Calculated properties

formula & system & functional & remark & electron work function [eV] \\
\hline
MoSTe & freestanding sheet, bilayer, parallel stacking, Te over S & PBE+D3(BJ) & doubtful & 5.92 \\
HfSeTe & sheet, two layers, parallel, Te over Se & PBE+rVV10L & doubtful & 4.85 \\
TaS2 & sheet & DFT-r2SCAN & - & 5.11 \\
CrPCl & freestanding sheet, 2L, θ = 180°, P atop Cr & DFT (LDA) & doubtful & 6.30 \\